Formula & Space group & System & Method & Result \\
\hline
ZnPbSSe & P3m1 & at 1.5 GPa & PET-OMAD-S (machine-learned potential) & atomic volume 27 Å³/atom \\
TaW$_{2}$Mo$_{3}$ & Pm & - & LDA & DOS within ~0.2 eV of E$_{F}$ 0.459 states/eV per atom \\
Na$_{5}$InS$_{4}$ & P2$_{1}$/m & -0.75% biaxial strain in the (010) plane & PBEsol & atomic volume 23 Å³/atom \\
TaSiC$_{2}$ & P6$_{3}$mc & - & PBE & B$_{0}$ 197 GPa \\
Cd$_{2}$SeTe & P$\bar{4}$m2 & - & PBEsol & atomic volume 31 Å³/atom \\
zinc-blende SiGe & F$\bar{4}$3m & +1.2% biaxial strain in the (110) plane & PBEsol & atomic volume 22 Å³/atom \\
BaSrZr$_{2}$O$_{6}$ & Amm2 & - & PBEsol & ΔH$_{f}$ -3.4 eV/atom \\
W4SSe7 & Cm & - & r2SCAN+rVV10 & atomic volume 20 Å³/atom \\